Simulation summary

V3WRh8 [C2/m]
functional: DFT (r2SCAN)
formation energy: -0.29 eV per atom

Ca5Cu2Cd [Fmmm], Sr_Ca defect (9-fold site), 1 out of 20
functional: DFT (r2SCAN)
mean density of states in a window of roughly ±0.4 eV centred on EF: 0.660 states/eV per atom